Crystal & Symmetry & Theory & Phonon contribution to the Helmholtz free energy (T = 50 K) [meV atom⁻¹] & Phonon contribution to the Helmholtz free energy (T = 100 K) [meV atom⁻¹] & Phonon contribution to the Helmholtz free energy (T = 200 K) [meV atom⁻¹] & Phonon contribution to the Helmholtz free energy (T = 298 K) [meV atom⁻¹] & Phonon contribution to the Helmholtz free energy (T = 600 K) [meV atom⁻¹] & Phonon contribution to the Helmholtz free energy (T = 1000 K) [meV atom⁻¹] \\
\hline
Sr₃Ga₃N₅ & P1̄ & DFT-r2SCAN & 56 & 54 & 42 & 22 & -78 & -267 \\
YWN₃ & R3c & DFT-r2SCAN & 70 & 68 & 58 & 41 & -47 & -218 \\
Cs2Al2As2O7 & Imm2 & DFT-r2SCAN & 66 & 62 & 47 & 25 & -80 & -274 \\
silver aluminum telluride (AgAlTe₂) & Pmn2₁ & r2SCAN+rVV10 & 24 & 16 & -12 & -51 & -215 & -492 \\
Cs₄Mg₃H₁₀ & Cmce & DFT-r2SCAN & 99 & 96 & 83 & 65 & -20 & -182 \\
Zr3Ta2C5 & R-3m & DFT-r2SCAN & 69 & 68 & 60 & 44 & -39 & -203 \\
Cs₂Sn(IO₃)₆ & R3̄ & DFT-r2SCAN & 59 & 56 & 41 & 17 & -92 & -292 \\
Fe(SeO₄)F & P1̄ & r2SCAN+U & 72 & 70 & 60 & 44 & -43 & -212 \\
AuGaSe₂ & Cc & r2SCAN+rVV10 & 25 & 18 & -8 & -45 & -203 & -471 \\
Cd₂ZrF₈·6H₂O & C2/c & r2SCAN+rVV10 & 164 & 163 & 155 & 141 & 71 & -67 \\
Ba₂Cu₂AlF₁₂ & P1̄ & DFT-r2SCAN & 51 & 48 & 36 & 14 & -91 & -287 \\
V₃N₂ & R3̄c & DFT-r2SCAN & 73 & 72 & 66 & 53 & -21 & -174 \\